compound; symmetry; case; functional; remark; result
Ti2InN; No. 160; -; r2SCAN; -; ΔE_f -1.19 eV per atom
Pb2CrSbO6; No. 12; -; optPBE-vdW; -; largest atomic spin magnetic moment 2.741 Bohr magnetons
ScTiAl6; No. 225; -; PBEsol; -; bulk modulus K 101 GPa
Sc4Cu4O4SSe3; No. 99; -; PBEsol; -; bulk modulus K 103 GPa
CrCu3; Pm-3m; -; PET-OMat-S (machine-learned potential); -; bulk modulus K 107 GPa
Ba4SiGeS4Se4; Pm; -; r2SCAN; -; "direction-averaged optical dielectric constant 4.815; polarization-averaged long-wavelength refractive index 2.194"
Zr3Ti2NbN6; No. 156; -; HSEsol; -; computed E_gap 0.00 eV
Sr2CuZn; R3m; -; rVV10+SOC; -; density of states N(E) averaged over approximately E_F ± 0.2 eV 0.672 states/eV per atom
Nb2CrRu; No. 225; -; LDA; doubtful; average Fermi velocity 3.464 10⁵ m/s
Ru2Al3; I4/mmm; -; AM05; -; atomic volume 13.4 A^3/atom
Na2SrPbBr6; No. 146; -; r2SCAN+rVV10+SOC; -; directional harmonic mean hole mass ⟨1/m_h*⟩⁻¹ 2.013 m₀
HfNb2WN4; No. 25; -; PBEsol; without LO-TO splitting; highest optical phonon frequency at Γ 649 cm-1
Bi3SbO2Te4; Cm; on the lattice of Bi3SbO2Se4; HISS+SOC; -; computed minimum direct energy gap 0.513 eV
BeSiBi2; No. 122; -; r2SCAN; -; "crystallographic density D_x 6.934 g/cm³; average nearest-neighbor distance 2.566 Å; unit-cell edge length a 6.009 Å; unit-cell edge length c 12.07 Å; mean nearest-neighbour (NN) distance of bismuth for a coordination number of 4 2.609 Å"
Sc2SeTe; R-3m; -; PBEsol; -; intrinsic resistivity at 300 K 55.1 μΩ-cm
PdNi3Si4; Amm2; -; SevenNet-0 (machine-learned potential); -; "isotropic shear modulus μ (Hill approximation) 32.57 GPa; E_VRH 91.95 GPa; ν_VRH 0.412; polycrystalline longitudinal elastic wave velocity v_l 5.719 km s⁻¹; v_t (polycrystal) 2.216 km s⁻¹; Debye temperature derived from elastic moduli 323.6 K"